At the PBEsol level, O4Zr3 [#38] shows a G-modulus of 126 GPa and a Young modulus of 316 GPa.
At the r²SCAN+rVV10 level, Al2InSb3 [#36] shows a G-modulus of 28 GPa and a Young modulus of 72 GPa.
At the r2SCAN level, Hf6N15Sc8Zn [#12] shows a G-modulus of 169 GPa and a Young modulus of 407 GPa.
At the PBEsol level, As10P2Ru4Th [#12] shows a G-modulus of 97 GPa and a Young modulus of 239 GPa.
At the r2SCAN level, ZnPdIn2Te4 [I-42m] shows a G-modulus of 18 GPa and a Young modulus of 47 GPa.
At the r2SCAN level, BeSiTh [#194] shows a G-modulus of 94 GPa and a Young modulus of 222 GPa.
According to PBEsol, InTe (indium monotelluride) [#225] has a G-modulus of 17 GPa and a Young modulus of 45 GPa.
At the r2SCAN level, CaNbO2N (calcium niobium oxynitride) [#26] shows a G-modulus of 91 GPa and a Young modulus of 227 GPa.